When an N atom (bonded to 2 C and Si, and to Hf of the surface; one of 2 alike) of intact adsorbed SiMe2(NMe2)2 on amorphous HfO2 surface with F at an areal density of 6.7 atoms/nm² (0.84 nm⁻² coverage) is calculated with r²SCAN ΔSCF on r²SCAN+rVV10 geometries (remark: its lab check passed, but had no case like this; one small patch, and a learned potential made the glass; the surface is metastable, as it has a lower form), the N 1s binding energy (referenced to the vacuum level of the adsorbate-free surface, calibrated to one measured line) is 405.24 eV.
When Li migration by the vacancy mechanism in Nb4N3 (I4/mmm) (on Nb's site, paired with a vacancy of Nb) is calculated with RPBE on r²SCAN geometries (remark: not checked against measurements; activation energies built on it missed their lab check), the activation energy for migration within the (001) plane is 3.29 eV, the upper bound on the migration barrier for three-dimensional diffusion is 4.00 eV and the highest saddle-point energy for solute jumps, relative to the most stable solute–vacancy pair is 1.42 eV.